formula & symmetry & system & functional & theoretical maximum bandgap in the neighbourhood of the Fermi energy [eV] & theoretical gap between the highest occupied and lowest unoccupied levels [eV] \\
\hline
Ga$_6$NP$_5$ & C222, no. 21 & neutral oxygen interstitial, supercell of 24 atoms & DFT-LDA & 0.878 & 0.878 \\